First-principles data

[r2SCAN] B8 barium oxide, +2.4% [1-100] uniaxial strain: volume = 21 Å³ per atom